DFT results

| formula | space group | system | functional | remark | result |
|---|---|---|---|---|---|
| CH₃C(CH₃)C(CH₃)CH₃ adsorbed on the Ru (0001) facet | - | - | rev-vdW-DF2 | this method missed its lab check | Ead (negative = bound) -1.19 eV; reaction energy of formation from gaseous CH₄ and gaseous H₂ 3.29 eV |
| free-standing θ-Al₂O₃(100) slab (C2/m) with 6 cation layers | - | indexed on a 11.8 × 2.9 × 5.6 Å cell, 2×1 cell, with 1 × (O replaced by 2 F) on each face per 33 Å² cell | one-shot HSE06 on r²SCAN+rVV10 orbitals and geometries | not checked against measurements | E_surf (mean of both faces, relative to the crystal and free HF and H2O at 0 K) 0.4 J m⁻²; energy relative to the bulk α (corundum, R-3c) phase and free HF and H2O at 0 K 109.3 meV per cation; energy of the crystal that it was cut from relative to the bulk α (corundum, R-3c) phase 45.1 meV per cation; reaction energy relative to the bare film per O replaced by 2 F, consuming HF and releasing H₂O (negative if favorable) -0.605 eV; ionisation energy change ΔIE from the bare film (bulk band-edge reference, two-face average) 2.37 eV |
| gas-phase reaction Ir(MeCp)(chd) → Ir(chd) + MeCp | - | chd: 1,3-cyclohexadiene | ωB97M(2)//PBE0-D3(BJ) | not checked against measurements | DH_298 (bond dissociation enthalpy) 556.4 kJ/mol |
| the reaction CHCHCHCHC* + O* → CCHCHCHC* + OH* on Ir(211) | - | - | rev-vdW-DF2 | this method missed its lab check; the barrier may be far too high, as the path may not begin at the reactant's lowest pose | activation energy Ea (reference: reactants adsorbed separately) 1.38 eV |
| N2H4 adsorbed on Mo(110) precovered with 6.2 O per nm² | - | 1.12 nm² cell | r²SCAN+rVV10//rev-vdW-DF2 | the same calculation in rev-vdW-DF2 missed its lab check on clean surfaces | Ead (negative = bound) -1.80 eV; ΔΔE_ads vs. clean surface (positive = weaker binding) 0.08 eV |
| the reaction SiBr* + H* → HBr* + Si* on Si-terminated tetragonal MoSi2(112) | - | - | harmonic transition-state theory on r²SCAN+rVV10//rev-vdW-DF2 | the same calculation in rev-vdW-DF2 missed its lab check on barriers | 300 °C reverse rate constant per site at unit coverages, log10(k/s⁻¹) 11.1 |
| zinc-blende gallium monoarsenide | F4̄3m | Sn_As, lowest formation energy configuration for each q | r2SCAN meta-GGA | - | P_min (q = 0), lowest principal value of the elastic dipole tensor Pij (P > 0 for expansion) 1.5 eV; second-largest principal component of the elastic dipole tensor for charge state 0 (positive if the defect expands the lattice) 7.8 eV; elastic dipole tensor, max. principal value (q = 0, > 0 for expansion) 7.8 eV |
| clean NiAl(110) surface with an adsorbed Ir_4 cluster | - | non-reacted adsorption configuration | r²SCAN+rVV10 | this method missed its lab check; a larger cell may hold a lower, longer shape; rests on an intact structure that is metastable against reacting with the surface | energy of the heaped or upright form less the flat-lying form 1.28 eV |
| cubic boron nitride | - | As_B, neutral charge state | HSE06 (partly with r²SCAN force constants) + T-matrix and Boltzmann transport | the same calculation in r2SCAN missed its lab check; from a small supercell, whose images affect the defect strongly | phononic thermal conductivity at 300 K with 1 × 10¹⁷ defects per cubic centimeter 898 W m⁻¹ K⁻¹; phonon thermal conductivity at 300 K and a defect density of 1 × 10¹⁸ cm⁻³ 851 W m⁻¹ K⁻¹; κL at 300 K with 1 × 10¹⁹ defects/cm³ 636 W m⁻¹ K⁻¹; lattice thermal conductivity at 300 K for a defect concentration of 1 × 10²⁰ cm⁻³ 281 W m⁻¹ K⁻¹; lattice part of the thermal conductivity at 300 K with 1 × 10²¹ defects per cm³ 87.7 W m⁻¹ K⁻¹ |
| CF₃COOH/amorphous SiO₂ adsorption system, dried surface with strained, exposed silicon and 1.4 free OH per nm² | - | coverage 0.69 per nm², reacted: split into C2O2F3 (on Si) and H (on O), 1 O-H bond opened | RPBE-D3//r²SCAN+rVV10 | the same calculation in r2SCAN+rVV10 missed its lab check; one small patch, and a learned potential made the glass; the surface is metastable, as it has a lower form; other products may be lower | energy change on reactive adsorption of the gas-phase molecule (negative if exothermic) -2.01 eV |
| 3C-carborundum | - | In_C, defect conc. 1E20/cm3, q = +2, 3 unpaired e⁻, excl. free-carrier scattering | HSE06 (partly with r²SCAN force constants) + T-matrix and Boltzmann transport | the same calculation in r2SCAN missed its lab check on dopants that give free carriers; the defect's scattering is probably a little low; leaves out scattering by the defect's spin or reorientation; from a small supercell, whose images affect the defect strongly | average phonon-defect scattering rate at 2 THz due to force-constant changes only 0.27 ns⁻¹; average phonon-defect scattering rate at 3 THz due to force-constant changes only 1.5 ns⁻¹; average phonon-defect scattering rate at 4 THz due to force-constant changes only 7.3 ns⁻¹; average phonon-defect scattering rate at 6 THz due to force-constant changes only 220 ns⁻¹; average phonon-defect scattering rate at 8 THz due to force-constant changes only 160 ns⁻¹; average phonon-defect scattering rate at 12 THz due to force-constant changes only 130 ns⁻¹ |
| copper (Cu) | Fm3̄m | B interstitial at the (111) ISF | PBEsol on r²SCAN geometries | not checked against measurements | E_seg at the most favorable fault site, negative for attraction to the fault -0.144 eV |
| gaseous MgClI⁻ | - | doublet, anion of: chloroiodomagnesium | ωB97X-D3(BJ) | - | zero-point energy 0.045 eV |
| gaseous Ir(O2CH)3⁺ | - | doublet, cation of: tris(formato)iridium | ωB97X-D3(BJ) | - | zero-point energy 2.051 eV |
| orthorhombic Pca2_1 Hf₀.₅Zr₀.₅O₂ with Y and Sc on 6.25% and 6.25% of the cation sites and compensating V_O on 3.12% of the O sites | - | σ = 0, Hf₁₄Zr₁₄Y₂Sc₂O₆₂ SQS (one configuration), lowest path found for P reversal of 32 f.u., no constraint on the path | DFT (PBEsol) | not checked against measurements; the polar phase is strongly distorted; its saddle is one of uniform reversal | activation barrier for ferroelectric switching 17.3 meV per formula unit |
| bare NiSi(010), in the setting Pnma, whose b is the shortest axis | - | C atom (in C3H10AlN; bonded to 3 H and N; one of 3 alike) of reacted AlH3(NMe3) (split into C3H11AlN (on Ni and Si) and H (on Si)), coverage 0.89 per nm² | PBEsol ΔSCF on r²SCAN+rVV10 geometries | its lab check passed, but had no case like this; the thin slab distorts; the surface is metastable, as it has a lower form; other products may be lower; the hole is probably overscreened in this small cell | Fermi-referenced C 1s XPS binding energy calibrated to a single measured peak 286.85 eV |